Computed values

r2SCAN+rVV10 gives a surface O atom (bonded to H and 2 Al, and to C of the adsorbate; donating 2 H bonds to O; 0.1 Å above the adsorbate-free surface's top heavy atom) beside intact adsorbed CF2 on hydroxylated α-Al2O3(0001), with 15.3 bridging OH per nm² (coverage 0.73 per nm²) a bond length d(O-H) of 1.00 Å, a distance from O to its nearest bonded Al neighbour of 1.93 Å, a maximum bond distance r_max(O–Al) of 2.19 Å, an O–C(ads) bond length of 1.57 Å and a shortest donated H-bond distance d(H···O) of 1.90 Å.

r2SCAN+rVV10 predicts that a surface O atom (bonded to H and Si, and to Hf of the adsorbate; 0.2 Å above the adsorbate-free surface's top heavy atom) beside intact adsorbed HfCl4 on silanol-terminated SiO2 (α-cristobalite, (101) face) with 4.9 single ≡Si–OH sites per nm² (adsorbed at an areal density of 0.61/nm²) has a bond length d(O-H) of 0.97 Å, a bond length d(O-Si) of 1.66 Å and an O–Hf(ads) bond length of 2.29 Å.